Calculated properties

BaCu3Si (P4/nmm) / SevenNet-0 (machine-learned potential) / volume per atom: 19.4 A^3/atom
Ti2Pt8Zn3InGa2 (I4/mmm) / r2SCAN meta-GGA (remark: doubtful: two programs disagree under PBEsol) / index of refraction n for 589 nm light: 4.226 / index of refraction n for 193 nm light: 1.468
CuSnGeO5 (C2/c) / vdW-DF-cx (remark: doubtful: the gap is so narrow that the bands may be inverted) / direction-averaged hole mass m_h (harmonic mean): 2.540 mₑ
MnFe6 (C2/m), under uniaxial strain of +3% in the [010] direction / DFT (PBEsol) (remark: not the ground state; doubtful) / a-axis lattice constant: 10.50 Å / b-axis lattice constant: 2.484 Å / c lattice constant: 5.926 Å / D_calc: 9.017 g/cm3 / mean NN distance: 2.399 Å / smallest first-neighbour distance of iron: 2.392 Å
Sr2CoZnO2S2 (P3m1) / MACE-MPA-0 (machine-learned potential) / elastic stiffness constant C44: 28.38 GPa / VRH Poisson's ratio: 0.291 / longitudinal wave velocity of the polycrystalline aggregate: 4.687 km s⁻¹ / transverse acoustic velocity v_T in polycrystalline form: 2.545 km s⁻¹ / Debye temperature derived from elastic moduli: 315.4 K
PbCd3SeTe3 (Pmm2), biaxially strained by +1% in the (001) plane, cell otherwise fixed / PET-OMat-S (machine-learned potential) / ΔE vs. the undeformed cell: 1.552 meV atom⁻¹ / average in-plane normal stress (+ tensile, − compressive): 0.648 GPa
simple cubic arsenic / vdW-DF3-opt2 / near-Fermi-level density of states (DOS, window half-width ≈ 0.4 eV): 0.343 states/eV per atom
Li2NiBr5 (Cm), +0.8% equibiaxial strain in (010) / DFT (PBEsol) / longest Li bond length in the first coordination shell: 2.654 Å / (010) out-of-plane strain: -1.115 %
YCoAl2 (Cmcm) / r2SCAN meta-GGA / volume per atom: 17.6 A^3/atom
MgCd4Te5 (R3m) / HSE06 hybrid DFT / computed minimum direct band gap: 1.730 eV
wurtzite silicon carbide, from an initial WZ structure / DD-RSH-CAM / computed energy band gap: 3.41 eV [experiment: band gap 3.2 eV (2H)]
Ti3Ta2AlC2 (P3m1) / PBEsol+DMFT / largest lasting magnetic moment of any d shell in the paramagnetic regime: 0.260 Bohr magnetons / largest instantaneous d-shell moment m_inst: 1.667 Bohr magnetons / quasiparticle mass enhancement factor m*/m_b: 1.133
ZnCdSe4 (P2_1/c), sheared by +4.5% between the [001] and [010] axes / mBJ / computed energy band gap: 1.53 eV
V5CuC2 (Immm) / r²SCAN+SOC / near-Fermi-level density of states (DOS, window half-width ≈ 0.2 eV): 0.611 states/eV per atom
WMoRuCu (Pmm2), 5 GPa / r2SCAN meta-GGA / longest W bond length in the first coordination shell: 2.742 Å / relative volume change: -1.749 %
POF (P2_1) / M08-SO / computed minimum direct band gap: 8.174 eV
SrTa2Sb2O11 (Cm) / mTASK / computed minimum direct band gap: 3.546 eV
InScN2 (P-3m1) / OFR2 (remark: doubtful) / direction-averaged hole mass m_h (harmonic mean): 0.255 mₑ
LaBi (P4/mmm), at 6 GPa / r2SCAN meta-GGA / a-axis lattice constant: 4.167 Å / c lattice constant: 3.409 Å / D_calc: 9.760 g/cm3 / mean NN distance: 3.404 Å / smallest first-neighbour distance of bismuth: 3.404 Å / longest Bi bond length in the first coordination shell: 3.409 Å
MnFePtPd (Imm2), at the lattice parameters of MnFePtNi / HSE06 hybrid DFT / computed energy band gap: 0.00 eV
Hf5Ge3 (P6_3/mcm), 16 GPa / r2SCAN meta-GGA / relative volume change: -8.851 %
RuCoSi (P4/nmm) / r2SCAN meta-GGA / net magnetic moment μ: 0.52 μB/atom
SrWF6 (Fm-3m) / DFT (PBEsol) / lowest zone-center optical phonon frequency (negative if imaginary): 36.18 cm^-1
pyrite-type titanium dioxide (Pa-3) / M06-SX / computed energy band gap: 3.41 eV [experiment: TiO2 (phase not stated): band gap 3.0 eV (bulk)]